DFT-HSE06 run on HfZr4TiN6 (P3m1), Se substituting for N (site 1 of 6), 1 in 18 finished: substitutional energy = 3.3 eV
r2SCAN+SOC run on ordered In₂.₅Al₀.₅N₂P (P3m1, #156), Zn_In (site 5 of 5), 5% Zn-doped finished: D(E) averaged from about 0.4 eV below to about 0.4 eV above E_F = 0.086 states/eV per atom
PET-MAD-S 1.6 (machine-learned potential) run on Ti₈AlC₄ (I4/m, #87), V_Ti× (site 2 of 2), pure-element reservoirs, 26-atom supercell finished: formation energy = 4.8 eV
DFT-HSE06 run on NiAuSnSb (P3m1, #156), (112̄0) slab, 4.1 Å thin film finished: D(E) averaged from about 0.2 eV below to about 0.2 eV above E_F = 0.398 states/eV per atom
DFT-HSE06 run on PtGeS₂Se (C2/m, #12) finished: computed width of the largest electronic gap close to E_F = 1.784 eV, computed E_LUMO − E_HOMO = 1.784 eV
SCAN+rVV10 run on Na₂YScSe₄ (P2/m, #10), V_Sc×, supercell size: 32 atoms (remark: doubtful: the moment doesn't fit the electron count, so bands are partly filled on this k-mesh) finished: total spin moment per cell = 2.66 μ_B, maximum spin magnetic moment on a single atom = 0.267 μ_B
r2SCAN+rVV10 run on SrPtZn (P-6m2), (11-20) surface, 10.8 Å film finished: surface energy γ = 1.1 J/m2
r2SCAN+rVV10 run on KIrF6 (R-3m), (11-20) surface, 7.6 Å film (remark: doubtful: it includes the strain energy of another functional's geometry) finished: surface energy γ = 0.2 J/m2
N12-SX run on LiUN₂ (I4₁/amd, #141) finished: maximum spin magnetic moment on a single atom = 1.023 μ_B
DFT-PBEsol run on ordered K₀.₅Na₀.₅CuS (Imm2, #44) (remark: doubtful: the gap is so narrow that the bands may be inverted) finished: hole effective mass (harmonic mean over directions) = 0.181 mₑ
HISS run on NbAu₂ (I4/mmm, #139), (001) slab, 6.0 Å thin film (remark: doubtful) finished: D(E) averaged from about 0.2 eV below to about 0.2 eV above E_F = 1.000 states/eV per atom
SevenNet-0 (machine-learned potential) run on Sc₃CoCu₂ (Cmmm, #65) finished: heat of formation = -0.3 eV atom⁻¹